{"formula": "surface reaction N2H4(ads) → 2 NH2(ads) on Ru(0001) with 1.9 preadsorbed Cp ligands per nm²", "case": "surface cell area 1.59 nm²", "xc": "optB88-vdW//rev-vdW-DF2", "remark": "the same calculation in rev-vdW-DF2 missed its lab check on clean surfaces' barriers", "activation barrier from the adsorbed reactant [eV]": 0.27, "reverse activation barrier from the separately adsorbed products [eV]": 2.17}